Calculated properties

HSE predicts that Co3 Mo2 Ru7 [Pm] (under +6.75% shear between [100] and [010]) has a theoretical band gap E_g of 0.0 eV. rVV10 predicts that Re1 S4 Sn1 [C2/m] has a magnetic moment of 0.2 μB/atom.